Calculated properties

| Crystal | Symmetry | System | Functional | Remark | Result |
|---|---|---|---|---|---|
| rutile SnO2 | P42/mnm | Ru on Sn's site | DFT-HSE06 | - | upper limit of the stable charge-state range 1 e; minimum stable charge state 0.00 e |
| amorphous HfO2 surface bearing 6.7 OH groups per nm² | - | reaction C2F3O2* + H* → CF3COOH at a full inhibitor layer of CF3COOH (bound by CF3COOH + OH* → C2O2F3* + H2O; 4.2 per nm²), 1.19 nm² cell | transition-state theory on ωB97M-V//r2SCAN+rVV10 | r2SCAN+rVV10 missed its lab check on layers' densities and losses; an upper limit; one patch of a glass that a learned potential made; the loss may only thin the layer | log10 of the site-normalised net rate (s⁻¹) at 150 °C, parallel reactions not considered -7.0; log10 of the site-normalised net rate (s⁻¹) at 250 °C, parallel reactions not considered -3.2; log10 of the site-normalised net rate (s⁻¹) at 350 °C, parallel reactions not considered -0.7; log10 of the site-normalised net rate (s⁻¹) at 450 °C, parallel reactions not considered 1.2 |
| amorphous oxide of In and Zn in the atomic ratio 1:3 | - | defect-free, quenched sample 2 | r2SCAN ΔSCF | such values missed their lab check; a learned potential made the glass | change in mean BE(O 1s) − mean BE(In 3d) vs. crystalline In2O3 0.03 eV; change in mean BE(O 1s) − mean BE(Zn 2p) vs. crystalline ZnO -0.44 eV |
| monoclinic (P21/c) Hf0.5Zr0.5O2 with Ga on 6.25% of the cation sites and compensating vacancies on 1.56% of the O sites | - | stress-free, one quasi-random Hf15Zr15Ga2O63 cell | DFT-r2SCAN | not checked against measurements | shortest pseudocubic lattice parameter 5.135 angstrom; pseudocubic lattice parameter bpc, with apc ≤ bpc ≤ cpc 5.170 angstrom; longest pseudocubic axis 5.320 angstrom |
| diamond cubic Si | Fd-3m | Se on Si's site, charge +2, no free-carrier scattering, 1e20 defects/cm³ | PBEsol (partly with r2SCAN force constants) + T-matrix and Boltzmann transport | the same calculation in r2SCAN missed its lab check on dopants that give free carriers; from a small supercell, whose images affect the defect strongly | average phonon-defect relaxation rate 1/τ at 1 THz, mass mismatch only 0.12 ns⁻¹; average phonon-defect relaxation rate 1/τ at 1.5 THz, mass mismatch only 0.77 ns⁻¹; average phonon-defect relaxation rate 1/τ at 2 THz, mass mismatch only 3.8 ns⁻¹; average phonon-defect relaxation rate 1/τ at 3 THz, mass mismatch only 100 ns⁻¹; average phonon-defect relaxation rate 1/τ at 4 THz, mass mismatch only 53 ns⁻¹; average phonon-defect relaxation rate 1/τ at 6 THz, mass mismatch only 36 ns⁻¹ |
| Cu/Cu(111), single adatom at an A-type step with alternating Cu and Ti edge atoms | - | - | RPBE | the same calculation in r2SCAN+rVV10 missed its lab check on barriers; the added element's arrangement is assumed | upper-terrace diffusion barrier (hopping) 0.047 eV; diffusion barrier for hopping along the lower step edge 0.327 eV; activation energy for hopping down over the step edge, starting at the upper edge 0.299 eV; Ehrlich-Schwoebel (ES) barrier, hopping mechanism, as descent saddle minus terrace saddle 0.027 eV; Ea for step descent by exchange (initial state at the upper step edge) 0.114 eV; Ehrlich–Schwoebel barrier for exchange (step-descent saddle energy minus terrace saddle energy) -0.158 eV |
| wurtzite zinc oxide | - | As(Zn) center, charge +3, no free-carrier scattering, averaged over directions | HSE06 (partly with r2SCAN force constants) + T-matrix and Boltzmann transport | the same calculation in r2SCAN missed its lab check on dopants that give free carriers; the defect's scattering is probably a little low | lattice thermal conductivity at 300 K for a defect concentration of 1 × 10¹⁷ cm⁻³ 54.0 W/(m·K); lattice thermal conductivity at 300 K for a defect concentration of 1 × 10¹⁸ cm⁻³ 53.1 W/(m·K); κL at 300 K with 1 × 10¹⁹ defects/cm³ 46.3 W/(m·K); phononic thermal conductivity at 300 K with 1 × 10²⁰ defects per cubic centimeter 27.8 W/(m·K); lattice thermal conductivity at 300 K for a defect concentration of 1 × 10²¹ cm⁻³ 11.3 W/(m·K) |
| InGaZnO4 (IGZO) | P2/m | (O(i)–Al(Zn)) defect complex, Ga and Zn ordered in rows, charge -1, C1 symmetry, local vibrational mode: the 5th highest of 5 found about its light atoms, mostly of atoms other than the defect's O and Al | DFT-r2SCAN | further local modes may be missing; may lie within the host's longitudinal optical band | KE(O)/KE(mode) for O at 1.89 Å from defect Al (higher ratio of 2 such atoms) 0.35; proportion of the vibrational mode's kinetic energy carried by an O neighbour 1.89 Å away from the Al of the defect (lesser share of 2 such neighbours) 0.13; mode kinetic energy fraction on the top contributor of 3 nearby O atoms 0.10; modal KE fraction (nearby O, 2nd highest value of 3) 0.06; fraction of the mode's kinetic energy on one O atom 1.78 Å from the defect Al atom 0.06; normalised kinetic energy distribution (KED) weight of the O atom contributing 3rd most to the mode out of 3 nearby 0.04 |
| reactant complex for gas-phase oxidative addition of CH3CH2I to CuCl to give Cu(C2H5)ClI | - | singlet | ωB97M-V//ωB97X-D3(BJ) | not checked against measurements | H_rel (298 K, separated reactants as zero) -113.5 kJ/mol |
| β-silicon nitride | P63/m | (H(i)–P(Si)) defect complex, charge -1, spin 1/2, about C1 symmetry, nucleus: Si with 4 N at 1.72 to 1.74 Å, 2.59 Å from the atom with the most spin | DD-PBE0 on HSE06 geometries | this charge is never the stable one | integrated spin magnetization in the atom's Voronoi volume 0.036 electrons |
| NbN (niobium nitride) | Fm-3m | in tension along [100], other stresses relaxed | RPBE | in r2SCAN the structure is unstable, or nearly so, even before it's strained | tensile Cauchy stress σ at a strain of 1% 5.40 GPa; tensile Cauchy stress σ at a strain of 2.5% 11.8 GPa; tensile Cauchy stress σ at a strain of 5% 19.1 GPa; tensile Cauchy stress σ at a strain of 7.5% 22.9 GPa; tensile Cauchy stress σ at a strain of 10% 25.0 GPa; tensile Cauchy stress σ at a strain of 12.5% 25.3 GPa |
| amorphous In-Ga-Zn-O (In:Ga:Zn = 4:2:3) | - | Ga atom (bonded to 4 O; 2.51 Å from the defect) at interstitial H (charge -1; as a hydroxyl; nearest metals Zn at 2.3 Å, Ga at 2.5 Å, Zn at 2.6 Å, In at 2.8 Å and Zn at 2.9 Å) | DFT-r2SCAN | such values missed their lab check; a learned potential made the glass; it may ionize in a larger cell; metals trap two of the electrons, and in HSE06 such forms are almost never as stable as charge +1; includes a lasting rearrangement of the glass | ⁷¹Ga QCC (C_Q) 18.1 MHz; electric field gradient asymmetry parameter 0.87 |
| an intermediate of the gas-phase ligand exchange MoO2F2 + AlI3 → MoO2FI + AlFI2 | - | singlet, with both the old and the new bonds | ωB97M-V//ωB97X-D3(BJ) | not checked against measurements | H_rel (298 K, separated reactants as zero) -97.0 kJ/mol |
| gas-phase dissociative electron attachment e⁻ + SiF2(OEt) → SiF2 + OEt⁻ | - | - | PBE0-D3(BJ)//ωB97X-D3(BJ) | not checked against measurements | thermochemical threshold at 0 K 1.36 eV |
| orthorhombic Pca2_1 Hf0.5Zr0.5O2:Ca (3.12% of cation sites) with compensating vacancies on 1.56% and additional uncompensated vacancies on 3.12% of the O sites | - | stress-free, one quasi-random Zr16Hf15CaO61 cell | DFT (LDA) | not checked against measurements | mean strain-clamped static permittivity, electronic plus ionic 24.0; ⟨ε∞⟩ 5.91; low-frequency dielectric constant along [100], the long axis, at constant strain 20.5; εb at fixed strain (static) 25.8; static relative permittivity εr along the polar c-axis at constant strain 25.5 |
| gaseous GeH3F⁺ | - | doublet, rearranged, cation of: fluorogermane | ωB97X-D3(BJ) | - | ZPE 0.688 eV; ω_min (harmonic) 159 cm⁻¹; highest harmonic frequency 3876 cm⁻¹ |